Task: estimate the PBE0-D3(BJ) result for the gas-phase reaction Ba(allyl)2 → Ba(allyl) + allyl (remark: not checked against measurements).
Answer: DH_298 (bond dissociation enthalpy) 229.2 kJ/mol and ΔS of reaction at T = 298 K and p = 1 bar 165 J/(mol K)

Task: estimate the ωB97M(2)//PBE0-D3(BJ) result for the gas-phase reaction GeMe3(hmds) → GeMe3 + hmds (hmds: bis(trimethylsilyl)amido) (remark: not checked against measurements).
Answer: DH_298 (bond dissociation enthalpy) 390.2 kJ/mol

Q: What does r²SCAN-D4//PBE0-D3(BJ) give for the gas-phase reaction SiF3(NMe2) → SiF2(NMe2) + F?
A: The DH_298 (bond dissociation enthalpy) is 658.3 kJ/mol.

Q: What does ωB97M(2)//PBE0-D3(BJ) give for the gas-phase reaction Sn(NH2)3(NMe2) → Sn(NH2)3 + NMe2 (remark: not checked against measurements)?
A: The DH_298 (bond dissociation enthalpy) is 256.1 kJ/mol.

Q: What does ωB97M-V//PBE0-D3(BJ) give for the gas-phase reaction GeCl3(NEt2) → GeCl3 + NEt2 (remark: not checked against measurements)?
A: The DH_298 (bond dissociation enthalpy) is 293.4 kJ/mol, the G(products) − G(reactants) at 298 K and 1 bar is 237 kJ/mol, the G(products) − G(reactants) at 500 K and 1 bar is 197 kJ/mol and the G(products) − G(reactants) at 700 K and 1 bar is 157 kJ/mol.

Task: estimate the ωB97M(2)//PBE0-D3(BJ) result for the gas-phase reaction ReCl(CO)5 → Re(CO)5 + Cl.
Answer: DH_298 (bond dissociation enthalpy) 368.4 kJ/mol

Q: What does ωB97M-V//PBE0-D3(BJ) give for the gas-phase reaction MnCl(CO)5 → MnCl(CO)4 + CO (remark: this method missed its lab check)?
A: The DH_298 (bond dissociation enthalpy) is 106.2 kJ/mol, the G(products) − G(reactants) at 298 K and 1 bar is 57 kJ/mol, the G(products) − G(reactants) at 500 K and 1 bar is 23 kJ/mol and the G(products) − G(reactants) at 700 K and 1 bar is -11 kJ/mol.

Task: estimate the PBE0-D3(BJ) result for the gas-phase reaction Li(OH) → Li + OH (remark: not checked against measurements).
Answer: DH_298 (bond dissociation enthalpy) 403.4 kJ/mol and ΔS of reaction at T = 298 K and p = 1 bar 112 J/(mol K)

Task: estimate the ωB97M(2)//PBE0-D3(BJ) result for the gas-phase reaction NbF5(OH2) → NbF5 + H2O (remark: not checked against measurements).
Answer: DH_298 (bond dissociation enthalpy) 79.6 kJ/mol

Q: What does PBE0-D3(BJ) give for the gas-phase reaction ZnClBr → ZnBr + Cl?
A: The DH_298 (bond dissociation enthalpy) is 418.6 kJ/mol and the ΔS of reaction at T = 298 K and p = 1 bar is 131 J/(mol K).

Task: estimate the ωB97M(2)//PBE0-D3(BJ) result for the gas-phase reaction Ga(guan) → Ga + guan (guan: N,N'-diisopropyl-2-dimethylamidoguanidinato) (remark: not checked against measurements).
Answer: DH_298 (bond dissociation enthalpy) 367.8 kJ/mol

Q: What does ωB97M-V//PBE0-D3(BJ) give for the gas-phase reaction Co(CO)2(NO)(N2) → Co(CO)(NO)(N2) + CO (remark: this method missed its lab check; the functionals disagree widely; spin-contaminated)?
A: The DH_298 (bond dissociation enthalpy) is 112.8 kJ/mol, the G(products) − G(reactants) at 298 K and 1 bar is 65 kJ/mol, the G(products) − G(reactants) at 500 K and 1 bar is 31 kJ/mol and the G(products) − G(reactants) at 700 K and 1 bar is -2 kJ/mol.

Q: What does PBE0-D3(BJ) give for the gas-phase reaction Cr(thd)3 → Cr(thd)2 + thd (thd: 2,2,6,6-tetramethyl-3,5-heptanedionato) (remark: not checked against measurements)?
A: The DH_298 (bond dissociation enthalpy) is 339.2 kJ/mol and the ΔS of reaction at T = 298 K and p = 1 bar is 245 J/(mol K).

Task: estimate the CCSD(T)//PBE0-D3(BJ) result for the gas-phase reaction NiCl2(NCMe) → NiCl2 + MeCN (NCMe: acetonitrile) (remark: the program warned about an electronic state).
Answer: DH_298 (bond dissociation enthalpy) 105.9 kJ/mol

Task: estimate the r²SCAN-D4//PBE0-D3(BJ) result for the gas-phase reaction TiPhCl3 → TiCl3 + Ph (remark: not checked against measurements).
Answer: DH_298 (bond dissociation enthalpy) 261.8 kJ/mol

Task: estimate the ωB97M-V//PBE0-D3(BJ) result for the gas-phase reaction Se(tBu)2 → Se(tBu) + tBu.
Answer: DH_298 (bond dissociation enthalpy) 230.1 kJ/mol, G(products) − G(reactants) at 298 K and 1 bar 169 kJ/mol, G(products) − G(reactants) at 500 K and 1 bar 127 kJ/mol and G(products) − G(reactants) at 700 K and 1 bar 86 kJ/mol

Q: What does PBE0-D3(BJ) give for the gas-phase reaction SiMe3(OMe) → SiMe2(OMe) + Me?
A: The DH_298 (bond dissociation enthalpy) is 376.0 kJ/mol and the ΔS of reaction at T = 298 K and p = 1 bar is 170 J/(mol K).

Q: What does PBE0-D3(BJ) give for the gas-phase reaction IrBr4 → IrBr3 + Br (remark: not checked against measurements; a ground state's spin is unsure)?
A: The DH_298 (bond dissociation enthalpy) is 186.8 kJ/mol and the ΔS of reaction at T = 298 K and p = 1 bar is 130 J/(mol K).

Task: estimate the PBE0-D3(BJ) result for the gas-phase reaction BMe2(SiCl3) → BMe2 + SiCl3 (remark: not checked against measurements).
Answer: DH_298 (bond dissociation enthalpy) 358.9 kJ/mol and ΔS of reaction at T = 298 K and p = 1 bar 168 J/(mol K)

Q: What does ωB97M(2)//PBE0-D3(BJ) give for the gas-phase reaction Mg(NHMe)2 → Mg(NHMe) + NHMe (remark: not checked against measurements)?
A: The DH_298 (bond dissociation enthalpy) is 301.4 kJ/mol.

Task: estimate the r²SCAN-D4//PBE0-D3(BJ) result for the gas-phase reaction Al(mmp)3 → Al(mmp)2 + mmp (mmp: 1-methoxy-2-methyl-2-propoxo) (remark: not checked against measurements).
Answer: DH_298 (bond dissociation enthalpy) 482.1 kJ/mol

Task: estimate the ωB97M-V//PBE0-D3(BJ) result for the gas-phase reaction ReCp(CO)2(CNMe) → ReCp(CO)2 + CNMe (CNMe: methyl isocyanide) (remark: not checked against measurements).
Answer: DH_298 (bond dissociation enthalpy) 272.7 kJ/mol, G(products) − G(reactants) at 298 K and 1 bar 231 kJ/mol, G(products) − G(reactants) at 500 K and 1 bar 200 kJ/mol and G(products) − G(reactants) at 700 K and 1 bar 168 kJ/mol

Task: estimate the PBE0-D3(BJ) result for the gas-phase reaction YCp2(tBu) → YCp2 + tBu (remark: not checked against measurements).
Answer: DH_298 (bond dissociation enthalpy) 223.7 kJ/mol and ΔS of reaction at T = 298 K and p = 1 bar 206 J/(mol K)

Task: estimate the ωB97M(2)//PBE0-D3(BJ) result for the gas-phase reaction SbH2(OiPr) → SbH2 + OiPr (remark: not checked against measurements).
Answer: DH_298 (bond dissociation enthalpy) 280.4 kJ/mol

Q: What does PBE0-D3(BJ) give for the gas-phase reaction Co(iPr-fmd)2 → Co(iPr-fmd) + iPr-fmd (iPr-fmd: N,N'-diisopropylformamidinato) (remark: not checked against measurements)?
A: The DH_298 (bond dissociation enthalpy) is 400.1 kJ/mol and the ΔS of reaction at T = 298 K and p = 1 bar is 204 J/(mol K).

Q: What does ωB97M(2)//PBE0-D3(BJ) give for the gas-phase reaction GeH3(OMe) → GeH2(OMe) + H?
A: The DH_298 (bond dissociation enthalpy) is 349.0 kJ/mol.

Task: estimate the ωB97M-V//PBE0-D3(BJ) result for the gas-phase reaction Pt(PF3)3 → Pt(PF3)2 + PF3 (remark: not checked against measurements).
Answer: DH_298 (bond dissociation enthalpy) 130.9 kJ/mol, G(products) − G(reactants) at 298 K and 1 bar 82 kJ/mol, G(products) − G(reactants) at 500 K and 1 bar 47 kJ/mol and G(products) − G(reactants) at 700 K and 1 bar 12 kJ/mol

Q: What does ωB97M(2)//PBE0-D3(BJ) give for the gas-phase reaction Sc(hfac)3 → Sc(hfac)2 + hfac (hfac: hexafluoroacetylacetonato) (remark: not checked against measurements; the functionals disagree widely)?
A: The DH_298 (bond dissociation enthalpy) is 480.8 kJ/mol.

Q: What does ωB97M-V//PBE0-D3(BJ) give for the gas-phase reaction BCl2(OtBu) → BCl2 + OtBu (remark: not checked against measurements)?
A: The DH_298 (bond dissociation enthalpy) is 571.2 kJ/mol, the G(products) − G(reactants) at 298 K and 1 bar is 515 kJ/mol, the G(products) − G(reactants) at 500 K and 1 bar is 475 kJ/mol and the G(products) − G(reactants) at 700 K and 1 bar is 436 kJ/mol.

Task: estimate the ωB97M(2)//PBE0-D3(BJ) result for the gas-phase reaction SeCl(OH) → SeCl + OH (remark: not checked against measurements).
Answer: DH_298 (bond dissociation enthalpy) 275.9 kJ/mol

Task: estimate the PBE0-D3(BJ) result for the gas-phase reaction InHCl2 → InCl2 + H (remark: not checked against measurements).
Answer: DH_298 (bond dissociation enthalpy) 269.5 kJ/mol and ΔS of reaction at T = 298 K and p = 1 bar 114 J/(mol K)

Q: What does ωB97M-V//PBE0-D3(BJ) give for the gas-phase reaction InMe2(NiPr2) → InMe2 + NiPr2 (remark: not checked against measurements)?
A: The DH_298 (bond dissociation enthalpy) is 262.4 kJ/mol, the G(products) − G(reactants) at 298 K and 1 bar is 203 kJ/mol, the G(products) − G(reactants) at 500 K and 1 bar is 162 kJ/mol and the G(products) − G(reactants) at 700 K and 1 bar is 121 kJ/mol.